DFT results

Q: What does PBE give for YAlTaNbO8 (P2)?
A: The average distance d_avg from Y to the 8 nearest atoms is 2.485 Å and the average distance d_avg from Al to the 8 nearest atoms is 2.309 Å.